Calculated properties

zircon (O₄SiZr), silicon vacancy (V_Si), total magnetization (μB): 2 for q = 0, 1 for q = -1 by DFT (r2SCAN) (remark: the same atoms are lower as another defect; such values missed their lab check) -> structural relaxation energy of the q = 0 state from the atomic positions of the q = -1 state 1.03 eV, electron–phonon coupling strength (Huang–Rhys factor) in charge state 0, from the geometry of charge state -1 26, effective phonon energy at charge 0, 0/-1 configuration coordinate 32 meV, structural relaxation energy of the q = -1 state from the atomic positions of the q = 0 state 1.37 eV, electron–phonon coupling strength (Huang–Rhys factor) in charge state -1, from the geometry of charge state 0 33, effective phonon energy at charge -1, 0/-1 configuration coordinate 36 meV
Pd_2/SiO₂(101) (α-cristobalite, 2.4 OSiMe3 nm⁻², 2.4 OH nm⁻²), minimum-energy surface-parallel geometry by r2SCAN+rVV10 (remark: may include a change of the surface itself; an atom lies within the surface) -> shortest Pd-Pd bond length in the cluster 2.60 Å, d_min(H_surf) 1.85 Å, cluster charge by Bader (QTAIM) partitioning -0.05 e, total Hirshfeld spin moment of the cluster 0.0 μ_B, adhesion energy of the cluster to the support, without cluster relaxation energy (positive = attractive) 2.57 eV
amorphous indium gallium zinc oxide with an atomic ratio of In:Ga:Zn = 3:1:2, O atom (bonded to 2 In and 2 Zn; 2.70 Å from the defect) at interstitial H (charge -1; as H on metal; nearest metals In at 1.8 Å, Zn at 2.0 Å, Ga at 2.7 Å, In at 2.8 Å and Zn at 2.9 Å) by LAK on r2SCAN geometries (remark: such values missed their lab check; a learned potential made the glass; usually not the lowest form at this charge; includes a lasting rearrangement of the glass) -> oxygen-17 quadrupolar coupling C_Q 2.27 MHz
ordered Mg<sub>0.5</sub>Zn<sub>0.5</sub>Se (space group P-4m2), B on the Zn site, chemically ordered alloy by r2SCAN+rVV10 -> shortest B–Se bond length, q = -1 2.18 Å, displacement of B from the lattice site in charge state -1 1.52 Å
Ni(CH3CH(CH2)CH3)Cl adsorbed on Al-terminated Ni2Al3(10-11) by rev-vdW-DF2 (remark: this method missed its lab check) -> formation energy w.r.t. Ni(s) + CH₄(g) + HCl(g) + H₂(g) -0.38 eV
amorphous In-Ga-Zn oxide (In:Ga:Zn = 3:2:1), O atom (neighbours Ga at 1.88 Å (which has 3 O), Zn at 1.93 Å (4 O), Zn at 1.95 Å (4 O), In at 2.29 Å (6 O); 2.81 Å from the defect) at an O vacancy holding two H (charge 0; as two H on metals; the missing O was bonded to 1 In and 2 Ga; nearest metals Ga at 2.1 Å, In at 2.1 Å, Ga at 2.4 Å, Ga at 3.2 Å and In at 3.7 Å) by r2SCAN ΔSCF (remark: not checked against measurements; a learned potential made the glass) -> O 1s XPS binding energy shift vs. the mean over O atoms in the defect-free film 0.12 eV
Si–H oxidation in Si(SiH₃)₃–H (Si cluster model) by H₂O₂(aq), reactants plus 4 explicit H2O, etchant conc. 1 M, multistep oxidative route by ωB97M-V/SMD//B3LYP-D4 (remark: this method missed its lab check) -> relative electronic energy of the pre-reactive complex (separated reactants set to zero) -23.0 kJ/mol, ΔEel(separated reactants → TS1, Si–O formation + H transfer) 66.5 kJ/mol, E_elec rel. to isolated reactants (INT, adduct) 52.3 kJ/mol, ΔE_TS2 vs. isolated reactants, H-O formation + Si-H scission + O-O scission 99.2 kJ/mol, ΔEel(separated reactants → product complex) -434.7 kJ/mol
Ge vacancy near the SiO₂ interface with fully relaxed (001)-oriented Si₀.₂₅Ge₀.₇₅, 9.0 angstroms inside the Si₀.₂₅Ge₀.₇₅ from interface 2, at a site with 3 Ge and 1 Si bonds by hybrid DFT (HSE06) (remark: one site in one model) -> total spin magnetic moment (q = -2) 0.00 μ_B, shortest interatomic distance across the vacant site, Si-Ge, for charge state q = -2 3.01 Å